We ran PBEsol+SOC on Ta2CuAl5 in P4/mmm and found that its density of states within about 0.2 eV of the Fermi energy is 0.517 states/eV per atom.

When monoclinic Bi3SbO2Se4 in Cm is calculated with r2SCAN meta-GGA, the lowest optical phonon frequency at Γ (imaginary shown as negative) is 26.24 1/cm, the mean clamped-ion dielectric constant is 11.92 and the long-wavelength index of refraction (isotropic average) is 3.453.

We ran optB88-vdW on monoclinic HfNbTi2C4 in P2/m and found that its density of states within about 0.2 eV of the Fermi energy is 0.252 states/eV per atom.

We ran WC on tetragonal ordered Rb0.5K0.5CaAs in P4mm and found that its directionally averaged hole effective mass (harmonic mean) is 0.969 mₑ.

When ZnNbF6 in P312 (at 10 GPa) is calculated with DFT-LDA, the calculated energy band gap is 0.00 eV.

We ran PET-OMat-S+D3(BJ) (machine-learned potential) on triclinic CdHg5S4Se2 in P1 and found that its B_0 is 29 GPa.

When tetragonal Mn4Fe3Ni in P4/mmm is calculated with MACE-MPA-0 (machine-learned potential), the B_0 is 122 GPa.

We ran AM05 on tetragonal PbSn4SeTe4 in I4mm and found that its volume is 30.9 Å3/atom.